First-principles data

## InGaZnO4 (IGZO) (#10), vacancy-Al pair (V(Zn)–Al(Ga)), Ga and Zn ordered in rows, charge -1, spin 1/2, about C1 symmetry, nucleus: Zn with 4 O at 1.97 to 1.99 Å, 1.99 Å from the atom with the most spin
DD-PBE0 on HSE06 geometries results
remark: this charge is never the stable one
eQV_zz/h (⁶⁷Zn): 10.7 MHz
net spin within the atom's Voronoi cell: 0.002 electrons

## wurtzite zinc oxide, C-on-O substitution, charge -1, spin 1/2, about C1 symmetry, nucleus: Zn with 1 C at 1.95 Å and 3 O at 1.99 to 2.03 Å, 1.95 Å from the atom with the most spin
HSE results
eQV_zz/h (⁶⁷Zn): -19.9 MHz
electric field gradient asymmetry parameter: 0.21
net spin within the atom's Voronoi cell: 0.050 electrons
integrated s spin density inside the atomic PAW sphere: 0.011 electrons
p-projected spin magnetization within the atom's PAW sphere: 0.018 electrons
atomic d spin population ρ_d (PAW sphere): 0.020 electrons

## diamond cubic silicon, Zn-Ge pair (Zn(Si)–Ge(Si)), charge -1, spin 1/2, about Cs symmetry, nucleus: Zn with 3 Si at 2.35 Å and 1 Ge at 2.55 Å, part of the defect, 2.55 Å from the atom with the most spin
PBEsol on HSE06 geometries results
remark: sensitive to the k-mesh
eQV_zz/h (⁶⁷Zn): 32.1 MHz
net spin within the atom's Voronoi cell: 0.093 electrons